Calculated properties

Q: What does rVV10 give for $\mathrm{Fe_{Mn}}$ in Mn$_{2}$GeBr$_{6}$ (space group C2/m, #12) (1 in 8) (remark: doubtful: it relaxed to a cell whose proportions differ from the given one's by over 8%)?
A: The M$_{tot}$ per cell is 39 Bohr magnetons and the maximum local spin moment is 4.516 Bohr magnetons.

Task: estimate the LDA result for $\mathrm{Re_{Mn}}$ (site 1 of 2) in MgMn$_{5}$O$_{8}$ (space group I$\bar{4}$m2, #119) (1 in 10) (remark: not the ground state; doubtful: the moment doesn't fit the electron count, so bands are partly filled on this k-mesh).
Answer: M$_{tot}$ per cell 37.75 Bohr magnetons and maximum local spin moment 4.469 Bohr magnetons

Q: What does r²SCAN give for $\mathrm{Au_{Cd}}$ (site 1 of 3) in Cd$_{3}$Zn$_{5}$Se$_{4}$Te$_{4}$ (space group Cm, #8) (1 in 9) (remark: doubtful: the moment doesn't fit the electron count, so bands are partly filled on this k-mesh)?
A: The M$_{tot}$ per cell is 0.540 Bohr magnetons and the maximum local spin moment is 0.073 Bohr magnetons.

Q: What does GGA-PBEsol give for Pb substituting for Ga in GaAl4N5 (space group I4/m) (1 in 4) (remark: doubtful)?
A: The M$_{tot}$ per cell is 0.480 Bohr magnetons and the maximum local spin moment is 0.133 Bohr magnetons.

Q: What does GGA-PBEsol give for $\mathrm{V_{Ge}}^{0}$ in La$_{2}$GeMoO$_{8}$ (space group I$\bar{4}$, #82) (48-atom cell)?
A: The M$_{tot}$ per cell is 4 Bohr magnetons and the maximum local spin moment is 0.595 Bohr magnetons.

Q: What does vdW-DF-C09 give for $\mathrm{Sc_{Sn}}$ in Sn$_{2}$TiO$_{4}$ (space group P4$_{2}$/mbc, #135) (1 in 8) (remark: doubtful)?
A: The M$_{tot}$ per cell is 0.270 Bohr magnetons and the maximum local spin moment is 0.100 Bohr magnetons.

Q: What does GGA-PBEsol give for $\mathrm{Nb_{Mo}}$ in Chevrel-phase NpMo$_{6}$Se$_{8}$ (1 in 12)?
A: The M$_{tot}$ per cell is 7.205 Bohr magnetons and the maximum local spin moment is 3.516 Bohr magnetons.

Task: estimate the r2SCAN+D3(BJ) result for $\mathrm{B_{Si}}$ in gamma-yttrium pyrosilicate (space group P2$_{1}$/c, #14) (1 in 8).
Answer: M$_{tot}$ per cell 1 Bohr magnetons and maximum local spin moment 0.464 Bohr magnetons

Task: estimate the r²SCAN result for $\mathrm{V_{Sn}}^{0}$ (site 2 of 2) in MgZnSn$_{3}$O$_{8}$ (space group Cm, #8) (26-atom cell).
Answer: M$_{tot}$ per cell 4 Bohr magnetons and maximum local spin moment 0.821 Bohr magnetons

Q: What does vdW-DF-C09 give for $\mathrm{Cr_{i}}^{0}$ in TlCrC$_{2}$O$_{6}$ (space group R$\bar{3}$, #148) (30-atom cell)?
A: The M$_{tot}$ per cell is 15 Bohr magnetons and the maximum local spin moment is 4.176 Bohr magnetons.

Q: What does r2SCAN+D3(BJ)-ATM give for $\mathrm{Na_{Sn}}$ in strontium orthostannate (Sr$_{2}$SnO$_{4}$) (space group P4$_{2}$/ncm, #138) (1 in 4)?
A: The M$_{tot}$ per cell is 3 Bohr magnetons and the maximum local spin moment is 0.768 Bohr magnetons.

Q: What does r2SCAN+rVV10 give for Ni substituting for Si in Si2CN4 (space group Aea2) (12.5% Ni)?
A: The M$_{tot}$ per cell is 4 Bohr magnetons and the maximum local spin moment is 1.858 Bohr magnetons.